When tetrakis(dimethylamido)hafnium adsorbed on a full inhibitor layer of acetylacetone (enol) (bound by Hacac + OH* → C5H7O2* + H2O; 3.0 per nm²), less one molecule per cell, on hydroxylated monoclinic ZrO2(-111) facet bearing 4.5 bridging OH groups per square nanometer (1.33 nm² cell) is calculated with r²SCAN+rVV10 (remark: the reference layer relaxed to a lower form), the shortest distance from the molecule's N to the surface's H is 1.99 Å, the height of the precursor's Hf above the undisturbed layer's top heavy atom is 0.4 Å and the net Bader charge of the adsorbed molecule is 0.03 e.